| Formula | Space group | Case | Method | Remark | Result |
|---|---|---|---|---|---|
| tetragonal Cd3MgTe4 | I-42m, tetragonal | Cd self-interstitial | r²SCAN+rVV10 with HSE06 band edges | further charges may be stable | unpaired electrons (charge +2) 0.00; unpaired electrons (charge +1) 1; unpaired electrons (charge 0) 0.00 |
| orthorhombic CoGeTe(010) surface | Pbca, orthorhombic | top layer Ge, then Co, from the bulk band edges | HSE06 | - | electron affinity 4.5 eV |
| orthorhombic Al4CO4 | Cmc21, orthorhombic | B-on-C substitution | HSE06 | further charges may be stable | transition level above valence band (+1/0) 1.30 eV; transition level below conduction band (+1/0) 3.89 eV; transition level above valence band (0/-1) 2.73 eV; transition level below conduction band (0/-1) 2.46 eV |
| 2H-WS2 | - | Na-on-W substitution | DD-RSH-CAM | - | zero phonon line (hole capture at charge -2) 1.06 eV; relaxation energy (hole capture at charge -2) 0.04 eV; emission peak if radiative (hole capture at charge -2) 1.02 eV; emission width at 300 K (hole capture at charge -2) 0.11 eV |
| AlxPd1−xF3 (x = 0.75) | R-3c, rhombohedral | random solid solution | r2SCAN | - | mixing energy 39.1 meV/atom; interaction parameter 0.834 eV per shared site; net spin moment 0.06 μB/atom; density 3.88 g/cm³; volume above Vegard's law -1.4 % |
| Ca4TiN4 | P-1 | La on Ca's site, site 2i at 0.26 0.77 0.52, in the growth that favours it most | r²SCAN with HSE06 band edges | - | formation energy with Fermi level in mid gap -0.65 eV |
| tetragonal CdHgTe2 | P-4m2, tetragonal | Fe-on-Cd substitution, at the chemical potential limit most favorable to the defect | r²SCAN+rVV10 with HSE06 band edges | - | formation energy with Fermi level in mid gap 0.39 eV |
| monoclinic GaCuOS | P21/c, monoclinic | O vacancy | HSE06 | - | transition level above valence band (0/-1) 1.27 eV; transition level below conduction band (0/-1) 0.07 eV |
| rhombohedral ScEr3K4O8 | R-3m, rhombohedral | O vacancy, 18h site at (0.16, 0.84, 0.56), under the most favorable growth conditions for the defect | r²SCAN with HSE06 band edges | further charges may be stable | formation energy with Fermi level in mid gap 0.93 eV |
| cubic LiSbF4(110) surface | P213, cubic | top layer F, then Li | r2SCAN | - | filled surface states above valence top 0.31 eV; empty surface states below conduction bottom 0.13 eV; tensile surface stress averaged over directions 0.2 N/m |
| double perovskite NbAlSr2O6 | - | Al vacancy, at the chemical potential limit most favorable to the defect | r²SCAN with HSE06 band edges | further charges may be stable | formation energy with Fermi level at valence band top (charge +1) 4.53 eV; formation energy with Fermi level at valence band top (charge 0) 5.89 eV; formation energy with Fermi level at valence band top (charge -1) 7.51 eV; formation energy with Fermi level at valence band top (charge -3) 8.98 eV |
| rhombohedral MgCN2 | R-3m, rhombohedral | neutral Mg vacancy, magnesium-rich environment | r2SCAN | - | defect formation energy 7.1 eV |